Task: estimate the optB86b-vdW result for the (001) surface of V3Cu2 [I4/mmm] (20.6 Å film) (remark: doubtful: it includes the strain energy of another functional's geometry).
Answer: surface energy γ 2.24 J/m^2

Q: What does TM give for Sr4Au2O [I4/mmm] (remark: doubtful: it includes the strain energy of another functional's geometry)?
A: The E_f is -1.09 eV per atom.

Q: What does r²SCAN+rVV10 give for the (100) surface of CaRuSn [P4/nmm] (6.8 Å film) (remark: doubtful: it includes the strain energy of another functional's geometry)?
A: The surface energy γ is 1.36 J/m^2.

Q: What does optB88-vdW give for yttrium-site lanthanum in Y2Pt3NiGe4 [No. 21] (site fraction 1/6) (remark: doubtful: the cell isn't fully relaxed)?
A: The substitution energy is -0.25 eV.

Q: What does r²SCAN give for lanthanum-site strontium in LaSc3O6 [No. 146] (site fraction 1/4)?
A: The net magnetic moment of the simulation cell (spin only) is 1 μB and the maximum local spin moment is 0.095 μB.

Q: What does HSE give for molybdenum-site manganese in vanadyl molybdate (VMoO5) [No. 85] (site fraction 1/4) (remark: doubtful: it relaxed to a cell whose proportions differ from the given one's by over 8%)?
A: The electronic DOS in a window of about ±0.4 eV centered on the Fermi energy is 0.063 states/eV per atom, the spin polarization near the Fermi level is -97.29 %, the net magnetic moment of the simulation cell (spin only) is 3 μB and the maximum local spin moment is 3.160 μB.

Task: estimate the GGA-PBEsol result for indium-site gallium in spinel cadmium indium oxide (12.5% Ga doping).
Answer: theoretical widest gap in the density of states around EF 0.980 eV and theoretical energy gap between occupied and unoccupied states 0.980 eV

Task: estimate the GGA-PBEsol result for Ti6AuAs2 [No. 189].
Answer: mean atomic volume 16.1 Å^3/atom

Task: estimate the HSEsol result for Cu2RhSe4 [No. 10].
Answer: theoretical electronic band gap 0.00 eV

Task: estimate the HSE result for CaPtSn [No. 189].
Answer: electronic DOS in a window of about ±0.2 eV centered on the Fermi energy 0.320 states/eV per atom

Task: estimate the optPBE-vdW result for the (001) surface of IrIn3 [Cmcm] (8.7 Å film).
Answer: electron work function 4.09 eV

Task: estimate the mTASK result for Na2MnH6 [No. 225].
Answer: maximum local spin moment 3.430 μB

Task: estimate the HSEsol result for osmium ditelluride (OsTe2) [No. 58].
Answer: theoretical electronic band gap 1.12 eV

Q: What does GGA-PBEsol give for BaPdZn2 [R3m]?
A: The elastic constant C13 is 21.36 GPa, the elastic constant C33 is 73.96 GPa, the elastic constant C44 is 9.44 GPa, the Hill-averaged Poisson ratio is 0.341, the isotropic aggregate VP is 3.403 km/s and the vt (polycrystal) is 1.673 km/s.

Task: estimate the r²SCAN result for silicon-site antimony in a sheet of silicon ditelluride (SiTe2) (site fraction 1/8).
Answer: cell parameter a 6.758 Å, b lattice parameter 9.452 Å, separation of the outermost nuclei along the surface normal 4.049 Å, average nearest-neighbor distance at the 4-coordinate dopant site 2.892 Å and relative change in area per atom 5.300 %

Q: What does r²SCAN give for neutral antisite iron on the copper sublattice in Sc8FeCu2 [No. 12] (simulation box of 33 atoms)?
A: The electronic DOS in a window of about ±0.4 eV centered on the Fermi energy is 0.791 states/eV per atom.

Q: What does r²SCAN give for a neutral C vacancy (site 5 of 5) in TaNbC2 [P-1] (32-atom cell)?
A: The avg. 1NN radial relaxation around the defect (+ outward, − inward) is 0.058 Å and the max. displacement of host atoms is 0.074 Å.

Q: What does HSE give for a (110)-oriented surface of C54 titanium digermanide (slab thickness = 8.6 Å)?
A: The theoretical electronic band gap is 0.00 eV.
When bulk TiGe2 (Fddd) is measured, the band gap is 0 eV (metallic, no gap).

Q: What does OFR2 give for calcium-site bismuth (site 1 of 2) in calcium molybdenum oxide (CaMoO4) [No. 12] (site fraction 1/4)?
A: The net magnetic moment of the simulation cell (spin only) is 1 μB and the maximum local spin moment is 0.395 μB.

Q: What does GGA-PBEsol give for Na6OTe2 [P-3m1]?
A: The hole effective mass (harmonic mean over directions) is 1.026 mₑ, the Voigt–Reuss–Hill shear modulus is 16.21 GPa, the aggregate Young's modulus Y (VRH) is 40.31 GPa, the elastic constant C11 is 48.77 GPa and the elastic constant C12 is 15.22 GPa.

Task: estimate the HISS result for a (010)-oriented surface of Mg2CdZnO4 [No. 8] (slab thickness = 8.3 Å).
Answer: theoretical electronic band gap 3.91 eV

Q: What does optPBE-vdW give for LaIrAl [No. 62]?
A: The electronic DOS in a window of about ±0.4 eV centered on the Fermi energy is 0.610 states/eV per atom.

Task: estimate the GGA-PBEsol result for neutral antisite antimony on the zinc sublattice in Sr2ZnNSb [No. 11] (supercell size: 30 atoms, reference: pure elements).
Answer: formation energy 1.54 eV

Task: estimate the mTASK result for Lu substituting for Ba in cubic BaSnO3 [Pm-3m] (1 in 8).
Answer: theoretical widest gap in the density of states around EF 2.217 eV and theoretical energy gap between occupied and unoccupied states 0.000 eV
In experiments on undoped BaSnO3 (perovskite, Pm-3m), the band gap is 3.1 eV.

Task: estimate the MS-B86bl result for ZrSc7Si [No. 42].
Answer: electronic DOS in a window of about ±0.4 eV centered on the Fermi energy 1.410 states/eV per atom

Q: What does PET-MAD-S 1.6 (machine-learned potential) give for a (100)-oriented surface of triclinic thallium antimony disulfide (slab thickness = 8.6 Å)?
A: The surface energy γ is 0.28 J/m^2.

Task: estimate the r²SCAN result for a (11-20) slab of CdInPSe (≈8-Å-thick layer with the outermost P substituted by Sb, indices in the ordered crystal's lattice basis).
Answer: VBM depth below vacuum 5.28 eV

Task: estimate the HSEsol+SOC result for a (100)-oriented surface of Cu2HgSiS4 [No. 121] (slab thickness = 5.4 Å).
Answer: VBM depth below vacuum 6.46 eV

Q: What does HISS give for a (010)-oriented surface of CuMnBiSe3 [No. 11] (slab thickness = 7.8 Å) (remark: not the ground state; doubtful: it includes the strain energy of another functional's geometry)?
A: The surface energy γ is 0.14 J/m^2.

Task: estimate the r²SCAN-L result for Nb2ReWSe8 [No. 8] (remark: doubtful: the average over energy may be far from the value at the Fermi level itself, and can even change the other way).
Answer: electronic DOS in a window of about ±0.4 eV centered on the Fermi energy 0.355 states/eV per atom

Q: What does r²SCAN give for Ti2WRu [P4/mmm]?
A: The cell parameter a is 3.092 Å, the lattice parameter c is 6.332 Å, the density is 10.44 g/cm^3, the mean distance to the closest neighbouring atom is 2.683 Å and the closest atom–atom distance is 2.666 Å.

Q: What does HSE give for a neutral I vacancy (site 1 of 4) in TlAlI4 [P21/c] (24-atom cell)?
A: The theoretical widest gap in the density of states around EF is 1.887 eV, the theoretical energy gap between occupied and unoccupied states is 1.887 eV, the net magnetic moment of the simulation cell (spin only) is 1 μB and the maximum local spin moment is 0.309 μB.